First-principles data

Crystal  Symmetry  Case  Functional  Magnetic ions' share of the states at the poorer edge of the gap by DMFT, taken as 0 if there is no gap or a wide band sets it [%]
CaCu3Fe2Sb2O12  Pn-3  double counting: following, kelvin: 600  PBEsol+DMFT at 600 K  3
6H-perovskite Ir2NiBa3O9  -  double counting: following, kelvin: 600  r2SCAN+DMFT at 600 K  0.00